Within PBEsol, InN3Sc2 (#10) is found to have a bulk modulus of 201 GPa.
Within PBEsol, ZnRh2 (Fd-3m) is found to have a bulk modulus of 191 GPa.
V2Os3 (I4/mmm) was studied in PET-OMat-S (machine-learned potential), where its bulk modulus equals 278 GPa.
Within PBEsol, PdGaIn4 (P4/mmm) is found to have a bulk modulus of 62 GPa.
Within SevenNet-l3i5 (machine-learned potential), AuFK2 (#166) is found to have a bulk modulus of 10 GPa.
Within PBEsol, AgTi4ZnZr6 (#139) is found to have a bulk modulus of 105 GPa.
Within MACE-MPA-0 (machine-learned potential), CoAgSn4 (P4/mmm) is found to have a bulk modulus of 67 GPa.
Ba2GeRh2Si5 (#38) was studied in MACE-MPA-0 (machine-learned potential), where its bulk modulus equals 89 GPa.
CaLa2Zn (#99) was studied in PBEsol, where its bulk modulus equals 29 GPa.
Within HSE06, AgScSiSn (#47) is found to have a bulk modulus of 86 GPa.
Within PET-OMat-S (machine-learned potential), YFe2P2 (I4/mmm) is found to have a bulk modulus of 145 GPa.
CdKNaTe2 (#119) was studied in PBEsol, where its bulk modulus equals 19 GPa.
Al2Cu2SSe3 (#5) was studied in PBEsol, where its bulk modulus equals 77 GPa.
Within PET-OMat-S (machine-learned potential), Mo2NiSi2 (#127) is found to have a bulk modulus of 214 GPa.
SnGe2Se6 (C2/c) was studied in MACE-MPA-0+D3(BJ) (machine-learned potential), where its bulk modulus equals 25 GPa.
Within PBEsol, AsMg2PSb2Si2 (#5) is found to have a bulk modulus of 54 GPa.
AlGeSb (#164) was studied in HSE06, where its bulk modulus equals 56 GPa.
Au2Ba2Zn (#71) was studied in PET-OMat-S (machine-learned potential), where its bulk modulus equals 30 GPa.
Ag4Zn2Si2Se5S3 (P1) was studied in r2SCAN, where its bulk modulus equals 59 GPa.
TaGa2Al (I4/mmm) was studied in PBEsol, where its bulk modulus equals 139 GPa.
Nb2MoPt (P4/mmm) was studied in MACE-MPA-0 (machine-learned potential), where its bulk modulus equals 212 GPa.
Within PET-OMat-S (machine-learned potential), Cu2Nb6NiPt3 (#12) is found to have a bulk modulus of 187 GPa.
Within PBEsol, CaCdH6Ru (#8) is found to have a bulk modulus of 73 GPa.
LaNbSe4 (#15) was studied in MACE-MPA-0 (machine-learned potential), where its bulk modulus equals 42 GPa.